Simulation summary

| Compound | Symmetry | Method | Total magnetic moment per atom [μB per atom] |
|---|---|---|---|
| Na5PdSb2 | R-3m | r2SCAN | 0.0 |
| Ca2Zn2Br | P63/mmc | r2SCAN+rVV10 | 0.0 |
| CsTaCl6 | #148 | r2SCAN+rVV10 | 0.0 |
| LiCa3N | #160 | PBEsol | 0.0 |